Computed values

InLi3Br6 [No. 15] | r2SCAN+rVV10 | distance to the next valence band 0.01 eV
Na2SnSiO7C [No. 11] | r2SCAN meta-GGA | distance to the next valence band 0.00 eV
InScCs2I6 [No. 225] | r2SCAN+rVV10 | distance to the next valence band 1.09 eV
MoCu2O4 [No. 227] | r2SCAN meta-GGA | distance to the next valence band 0.00 eV
Sc3YNa4Se8 [No. 166] | r2SCAN meta-GGA | distance to the next valence band 0.00 eV
PdNa2H6 [No. 225] | r2SCAN meta-GGA | distance to the next valence band 0.00 eV
MoHoB4 [No. 55] | r2SCAN meta-GGA | distance to the next valence band 0.00 eV
PtY6I10 [No. 2] | r2SCAN+rVV10 | distance to the next valence band 0.08 eV
AuRb2SbS4 [No. 57] | r2SCAN+rVV10 | distance to the next valence band 0.00 eV
Ca3N2 [No. 164] | r2SCAN meta-GGA | distance to the next valence band 0.11 eV
K2PaTaO6 [P4mm] | r2SCAN meta-GGA | distance to the next valence band 0.16 eV
ordered KI0.25Br0.75 [No. 221] | r2SCAN+rVV10 | distance to the next valence band 0.00 eV
NiCaF6 [No. 148] | r2SCAN+U | distance to the next valence band 0.01 eV
YP3O9 [No. 9] | r2SCAN meta-GGA | distance to the next valence band 0.00 eV
C10H8N6 [No. 14] | r2SCAN+rVV10 | distance to the next valence band 0.03 eV
C13H12N4O [No. 2] | r2SCAN+rVV10 | distance to the next valence band 0.09 eV